Simulation summary

compound  symmetry  functional  result
monoclinic PbLaBi$_{3}$Nb$_{2}$O$_{11}$Te  C2/m, monoclinic  r2SCAN meta-GGA  volume 16.0 Å³/atom
Ba2HfNbO6  Fm-3m  DFT (PBEsol)  calculated density 7.66 g/cc; formation energy with respect to competing phases 29 meV/atom; D(E$_{F}$) 0.22 per eV per atom